Calculated properties

| Formula | Space group | System | Method | Remark | Result |
|---|---|---|---|---|---|
| AgCuIn2S4 | I-42m | interstitial H | r2SCAN with HSE06 band edges | - | (+/0) donor level above the valence band 1.07 eV; (+/0) donor level below the conduction band 0.01 eV |
| TlAlSiO4 | Pnma | Al-site Ti | HSE06 | further charges may be stable | (+/0) donor level above the valence band 4.18 eV; (+/0) donor level below the conduction band 0.65 eV |
| Ag2MgSnS4 | I-4 | Ag-site vacancy, Wyck. 2c, x/a = 0, y/b = 0.5, z/c = 0.25 | DD-RSH-CAM | further charges may be stable | (+/-) transition level above the valence band 0.55 eV; (+/-) transition level below the conduction band 2.00 eV |
| Ba2ZrTiO6 | Fm-3m | Ti vacancy | r2SCAN with HSE06 band edges | further charges may be stable | (+/0) donor level above the valence band 1.15 eV; (+/0) donor level below the conduction band 2.72 eV; (0/4-) transition level above the valence band 1.24 eV; (0/4-) transition level below the conduction band 2.62 eV |
| BaRh2Ge4S6 | Pbca | Rh-site vacancy | r2SCAN with HSE06 band edges | - | (2-/3-) triple acceptor level above the valence band 1.53 eV; (2-/3-) triple acceptor level below the conduction band 0.53 eV |
| hafnon (hafnium(IV) silicate) | - | defect pair of Hf-site Y and H in an interstitial position | PBE0 | - | (+/0) donor level above the valence band 0.41 eV; (0/2-) transition level above the valence band 5.52 eV |
| cubic perovskite CsCaF3 | Pm-3m | interstitial Ca | HSE06 | - | (2+/+) double donor level above the valence band 7.84 eV; (2+/+) double donor level below the conduction band 1.40 eV |
| lithium metahafnate | C2/c | O-site C, Wyckoff position 8f (0.23, 0.42, 0.51) | r2SCAN with HSE06 band edges | further charges may be stable | (4+/2+) transition level above the valence band 2.73 eV; (4+/2+) transition level below the conduction band 3.29 eV; (2+/0) transition level above the valence band 2.76 eV; (2+/0) transition level below the conduction band 3.26 eV; (-/2-) double acceptor level above the valence band 3.75 eV; (-/2-) double acceptor level below the conduction band 2.26 eV |